crystal & space group & case & method & result \\
\hline
Ga₃AlPAs₃ & Cm, #8 & - & PBEsol+D3 & average electron effective mass 0.08 m₀ \\
TaCoCu & Cmcm & +1.5% shear strain between [001] and [010] & EAM (force field) & E_strain 0.457 meV/atom; shear stress 0.744 GPa \\